At the PET-OMAD-S+D3(BJ) (machine-learned potential) level, orthorhombic ordered Hg₀.₅Mg₀.₅Se [Pmc2₁] (ε_biax = +2.4% in the (001) plane) (remark: without LO-TO splitting) shows a highest phonon wavenumber at q = 0 (without LO–TO splitting) of 282 1/cm. According to PET-OMat-S+D3(BJ) (machine-learned potential), rhombohedral AcRhH₆ [R3̄m] (ε_biax = -1% in the (0001) plane) (remark: without LO-TO splitting) has a highest phonon wavenumber at q = 0 (without LO–TO splitting) of 1948 1/cm.